Simulation summary

formula, space group, case, theory, lattice strain Δd/d0 of the (001) planes [%]
Ba2HfTe4, "I4/mmm, no. 139", +2.4% (001) biaxial strain, PBEsol, -1.302
α-cristobalite germanium(IV) oxide, -, -1% (001) biaxial strain, PBE, 0.530